DFT (r2SCAN) gives Mn6NiPdN2 (P4/mmm) an electric field gradient (EFG) V_zz at nickel nuclei of -0.65 ×10²¹ V/m², a Ni quadrupolar asymmetry parameter η_Q of 0.00, a magnitude of the Ni quadrupole coupling constant of 2.55 MHz, a highest Ni NQR frequency of 1.28 MHz, an electric field gradient (EFG) V_zz at nitrogen nuclei of -0.50 ×10²¹ V/m² and a N quadrupolar asymmetry parameter η_Q of 0.41.
DFT (r2SCAN) gives CoCaLi3N3 (R-3, No. 148) an electric field gradient (EFG) V_zz at lithium nuclei of -0.11 ×10²¹ V/m², a Li quadrupolar asymmetry parameter η_Q of 0.09, a magnitude of the Li quadrupole coupling constant of 0.108 MHz, a highest Li NQR frequency of 0.054 MHz, an electric field gradient (EFG) V_zz at calcium nuclei of -1.95 ×10²¹ V/m² and a Ca quadrupolar asymmetry parameter η_Q of 0.00.
DFT (r2SCAN) gives Mn3MgC (P4mm, No. 99) an electric field gradient (EFG) V_zz at magnesium nuclei of 0.04 ×10²¹ V/m², a Mg quadrupolar asymmetry parameter η_Q of 0.00, a magnitude of the Mg quadrupole coupling constant of 0.216 MHz, a highest Mg NQR frequency of 0.065 MHz, an electric field gradient (EFG) V_zz at carbon nuclei of -0.99 ×10²¹ V/m² and a C quadrupolar asymmetry parameter η_Q of 0.00.
DFT (r2SCAN) gives MnCu3Au3 (P63/m) an electric field gradient (EFG) V_zz at manganese nuclei of 1.09 ×10²¹ V/m², a Mn quadrupolar asymmetry parameter η_Q of 0.00, a magnitude of the Mn quadrupole coupling constant of 8.66 MHz, a highest Mn NQR frequency of 2.60 MHz, an electric field gradient (EFG) V_zz at copper nuclei of -1.94 ×10²¹ V/m² and a Cu quadrupolar asymmetry parameter η_Q of 0.03.
DFT (r2SCAN) predicts that CsCO (I4/mmm, No. 139) has an electric field gradient (EFG) V_zz at oxygen nuclei of 16.0 ×10²¹ V/m², an O quadrupolar asymmetry parameter η_Q of 0.00, a magnitude of the O quadrupole coupling constant of 9.88 MHz and a highest O NQR frequency of 2.96 MHz.
DFT (r2SCAN) gives TcHg2F6 (P-1, No. 2) an electric field gradient (EFG) V_zz at technetium nuclei of 7.84 ×10²¹ V/m², a Tc quadrupolar asymmetry parameter η_Q of 0.46, a magnitude of the Tc quadrupole coupling constant of 24.5 MHz and a highest Tc NQR frequency of 4.01 MHz.
r²SCAN+rVV10 predicts that UAc2Rb3Se6 (C2/m, No. 12) has an electric field gradient (EFG) V_zz at actinium nuclei of 11.4 ×10²¹ V/m² and an Ac quadrupolar asymmetry parameter η_Q of 0.00.
DFT (r2SCAN) predicts that In8Cu4La (I4/mmm, No. 139) has an electric field gradient (EFG) V_zz at lanthanum nuclei of 1.96 ×10²¹ V/m², a La quadrupolar asymmetry parameter η_Q of 0.00, a magnitude of the La quadrupole coupling constant of 9.77 MHz, a highest La NQR frequency of 2.09 MHz, an electric field gradient (EFG) V_zz at copper nuclei of -1.49 ×10²¹ V/m² and a Cu quadrupolar asymmetry parameter η_Q of 0.56.
DFT (r2SCAN) predicts that KBi3O4I2 (Amm2) has an electric field gradient (EFG) V_zz at potassium nuclei of 0.61 ×10²¹ V/m², a K quadrupolar asymmetry parameter η_Q of 0.53, a magnitude of the K quadrupole coupling constant of 0.882 MHz, a highest K NQR frequency of 0.462 MHz, an electric field gradient (EFG) V_zz at oxygen nuclei of -7.42 ×10²¹ V/m² and an O quadrupolar asymmetry parameter η_Q of 0.30.
r²SCAN+U gives Cr3Fe2O12 (Pbcn, No. 60) an electric field gradient (EFG) V_zz at iron nuclei of 0.63 ×10²¹ V/m² and a Fe quadrupolar asymmetry parameter η_Q of 0.88.
DFT (r2SCAN) predicts that ordered Hf0.2Ti0.8Ru (P4/mmm, No. 123) has an electric field gradient (EFG) V_zz at hafnium nuclei of 0.48 ×10²¹ V/m², a Hf quadrupolar asymmetry parameter η_Q of 0.00, a magnitude of the Hf quadrupole coupling constant of 39.1 MHz and a highest Hf NQR frequency of 8.37 MHz.
DFT (r2SCAN) gives V5Mn6Al (Immm) an electric field gradient (EFG) V_zz at aluminum nuclei of 0.26 ×10²¹ V/m², an Al quadrupolar asymmetry parameter η_Q of 0.09, a magnitude of the Al quadrupole coupling constant of 0.926 MHz and a highest Al NQR frequency of 0.277 MHz.
DFT (r2SCAN) gives Al3Mn2Ti3 (Immm, No. 71) an electric field gradient (EFG) V_zz at manganese nuclei of -1.17 ×10²¹ V/m², a Mn quadrupolar asymmetry parameter η_Q of 0.42, a magnitude of the Mn quadrupole coupling constant of 9.30 MHz and a highest Mn NQR frequency of 2.70 MHz.
DFT (r2SCAN) predicts that ZnAgMg2 (Pmmm, No. 47) has an electric field gradient (EFG) V_zz at magnesium nuclei of 0.03 ×10²¹ V/m², an electric field gradient (EFG) V_zz at silver nuclei of -0.32 ×10²¹ V/m², an Ag quadrupolar asymmetry parameter η_Q of 0.49, an electric field gradient (EFG) V_zz at zinc nuclei of -0.34 ×10²¹ V/m², a Zn quadrupolar asymmetry parameter η_Q of 0.22 and a magnitude of the Zn quadrupole coupling constant of 1.02 MHz.
DFT (r2SCAN) gives AlMgSc2 (P4/mmm, No. 123) an electric field gradient (EFG) V_zz at scandium nuclei of -0.43 ×10²¹ V/m², a Sc quadrupolar asymmetry parameter η_Q of 0.10, a magnitude of the Sc quadrupole coupling constant of 2.28 MHz, a highest Sc NQR frequency of 0.488 MHz, an electric field gradient (EFG) V_zz at magnesium nuclei of -0.60 ×10²¹ V/m² and a Mg quadrupolar asymmetry parameter η_Q of 0.00.
DFT (r2SCAN) predicts that RuTmB2 (Pnma, No. 62) has an electric field gradient (EFG) V_zz at ruthenium nuclei of 6.35 ×10²¹ V/m², a Ru quadrupolar asymmetry parameter η_Q of 0.79, a magnitude of the Ru quadrupole coupling constant of 70.6 MHz, a highest Ru NQR frequency of 19.3 MHz, an electric field gradient (EFG) V_zz at boron nuclei of 0.35 ×10²¹ V/m² and a B quadrupolar asymmetry parameter η_Q of 0.71.
r²SCAN+U predicts that PtCoF6 (R-3, No. 148) has an electric field gradient (EFG) V_zz at cobalt nuclei of 8.88 ×10²¹ V/m², a Co quadrupolar asymmetry parameter η_Q of 0.00, a magnitude of the Co quadrupole coupling constant of 90.1 MHz, a highest Co NQR frequency of 19.3 MHz, an electric field gradient (EFG) V_zz at fluorine nuclei of 22.1 ×10²¹ V/m² and a F quadrupolar asymmetry parameter η_Q of 0.20.
DFT (r2SCAN) predicts that Mg2Sr2GeSi (P-6m2, No. 187) has an electric field gradient (EFG) V_zz at strontium nuclei of -0.59 ×10²¹ V/m², a Sr quadrupolar asymmetry parameter η_Q of 0.00, a magnitude of the Sr quadrupole coupling constant of 4.33 MHz, a highest Sr NQR frequency of 0.722 MHz, an electric field gradient (EFG) V_zz at germanium nuclei of 2.45 ×10²¹ V/m² and a Ge quadrupolar asymmetry parameter η_Q of 0.00.
r²SCAN+U predicts that NpInBr4 (C2/c, No. 15) has an electric field gradient (EFG) V_zz at indium nuclei of -1.76 ×10²¹ V/m², an In quadrupolar asymmetry parameter η_Q of 0.36, a magnitude of the In quadrupole coupling constant of 32.8 MHz and a highest In NQR frequency of 5.41 MHz.
DFT (r2SCAN) gives In14BiSb (Amm2) an electric field gradient (EFG) V_zz at bismuth nuclei of 38.2 ×10²¹ V/m², a Bi quadrupolar asymmetry parameter η_Q of 0.53, a magnitude of the Bi quadrupole coupling constant of 390 MHz, a highest Bi NQR frequency of 63.5 MHz, an electric field gradient (EFG) V_zz at antimony nuclei of 11.9 ×10²¹ V/m² and a Sb quadrupolar asymmetry parameter η_Q of 0.45.
DFT (r2SCAN) predicts that NbO2 (I41/amd, No. 141) has an electric field gradient (EFG) V_zz at niobium nuclei of 7.47 ×10²¹ V/m², a Nb quadrupolar asymmetry parameter η_Q of 0.00, a magnitude of the Nb quadrupole coupling constant of 57.8 MHz, a highest Nb NQR frequency of 9.63 MHz, an electric field gradient (EFG) V_zz at oxygen nuclei of 3.46 ×10²¹ V/m² and an O quadrupolar asymmetry parameter η_Q of 0.99.
r²SCAN+U gives Cr3Na3GeO8 (R-3m, No. 166) an electric field gradient (EFG) V_zz at sodium nuclei of -1.34 ×10²¹ V/m², a Na quadrupolar asymmetry parameter η_Q of 0.38, a magnitude of the Na quadrupole coupling constant of 3.38 MHz, a highest Na NQR frequency of 1.73 MHz, an electric field gradient (EFG) V_zz at chromium nuclei of 1.73 ×10²¹ V/m² and a Cr quadrupolar asymmetry parameter η_Q of 0.55.
r²SCAN+U predicts that NaLiMn(CO3)(PO4) (P21) has an electric field gradient (EFG) V_zz at sodium nuclei of -1.00 ×10²¹ V/m², a Na quadrupolar asymmetry parameter η_Q of 0.53, a magnitude of the Na quadrupole coupling constant of 2.51 MHz, a highest Na NQR frequency of 1.31 MHz, an electric field gradient (EFG) V_zz at lithium nuclei of 0.119 ×10²¹ V/m² and a Li quadrupolar asymmetry parameter η_Q of 0.74.
r²SCAN+U gives MnKF3 (I4/mcm, No. 140) an electric field gradient (EFG) V_zz at potassium nuclei of -0.81 ×10²¹ V/m², a K quadrupolar asymmetry parameter η_Q of 0.00, a magnitude of the K quadrupole coupling constant of 1.18 MHz, a highest K NQR frequency of 0.592 MHz, an electric field gradient (EFG) V_zz at manganese nuclei of 0.25 ×10²¹ V/m² and a Mn quadrupolar asymmetry parameter η_Q of 0.00.
DFT (r2SCAN) gives ZnCu2Ca8 (Cm, No. 8) an electric field gradient (EFG) V_zz at copper nuclei of -1.65 ×10²¹ V/m², a Cu quadrupolar asymmetry parameter η_Q of 0.55, a magnitude of the Cu quadrupole coupling constant of 8.80 MHz, a highest Cu NQR frequency of 4.62 MHz, an electric field gradient (EFG) V_zz at zinc nuclei of -1.19 ×10²¹ V/m² and a Zn quadrupolar asymmetry parameter η_Q of 0.13.
DFT (r2SCAN) predicts that NbFeNi2 (I4/mmm) has an electric field gradient (EFG) V_zz at nickel nuclei of -1.07 ×10²¹ V/m², a Ni quadrupolar asymmetry parameter η_Q of 0.00, a magnitude of the Ni quadrupole coupling constant of 4.19 MHz and a highest Ni NQR frequency of 2.10 MHz.
DFT (r2SCAN) gives Ba6RhPd3 (P21/c) an electric field gradient (EFG) V_zz at rhodium nuclei of -1.96 ×10²¹ V/m² and a Rh quadrupolar asymmetry parameter η_Q of 0.66.
DFT (r2SCAN) gives ordered NiGe0.125Si0.875 (P-1, No. 2) an electric field gradient (EFG) V_zz at germanium nuclei of 5.06 ×10²¹ V/m², a Ge quadrupolar asymmetry parameter η_Q of 0.74, a magnitude of the Ge quadrupole coupling constant of 24.0 MHz and a highest Ge NQR frequency of 3.81 MHz.
DFT (r2SCAN) gives Nb2AuCuS4 (P-3m1, No. 164) an electric field gradient (EFG) V_zz at copper nuclei of -9.23 ×10²¹ V/m², a Cu quadrupolar asymmetry parameter η_Q of 0.00, a magnitude of the Cu quadrupole coupling constant of 49.1 MHz, a highest Cu NQR frequency of 24.6 MHz, an electric field gradient (EFG) V_zz at niobium nuclei of -5.47 ×10²¹ V/m² and a Nb quadrupolar asymmetry parameter η_Q of 0.00.
r²SCAN+rVV10 gives InGaZrBr6 (P-31c) an electric field gradient (EFG) V_zz at indium nuclei of 0.95 ×10²¹ V/m², an In quadrupolar asymmetry parameter η_Q of 0.00, a magnitude of the In quadrupole coupling constant of 17.8 MHz, a highest In NQR frequency of 2.96 MHz, an electric field gradient (EFG) V_zz at gallium nuclei of 0.70 ×10²¹ V/m² and a Ga quadrupolar asymmetry parameter η_Q of 0.00.
DFT (r2SCAN) gives LaPdZn4 (Pmma) an electric field gradient (EFG) V_zz at lanthanum nuclei of -4.55 ×10²¹ V/m², a La quadrupolar asymmetry parameter η_Q of 0.58, a magnitude of the La quadrupole coupling constant of 22.6 MHz, a highest La NQR frequency of 4.68 MHz, an electric field gradient (EFG) V_zz at palladium nuclei of 10.3 ×10²¹ V/m² and a Pd quadrupolar asymmetry parameter η_Q of 0.40.
DFT (r2SCAN) predicts that L12 PbPd3 has an electric field gradient (EFG) V_zz at palladium nuclei of -8.14 ×10²¹ V/m², a Pd quadrupolar asymmetry parameter η_Q of 0.00, a magnitude of the Pd quadrupole coupling constant of 130 MHz, a highest Pd NQR frequency of 39.0 MHz and an electric field gradient (EFG) V_zz at lead nuclei of 0.00 ×10²¹ V/m².